Computed values

At the PBE+rVV10L level, SrPd2As2(100) surface (I4/mmm, tetragonal) (6.7 Å film) shows a density of states within about 0.2 eV of the Fermi level of 0.487 states/eV per atom.

According to LDA, a two-dimensional (2D) nanosheet of MnFeSeTe (Pmm2, orthorhombic) (1 layer) has a density of states within about 0.2 eV of the Fermi level of 0.766 states/eV per atom, a spin polarisation near the Fermi level of 35.68 % and a largest spin moment on one atom of 1.987 μB.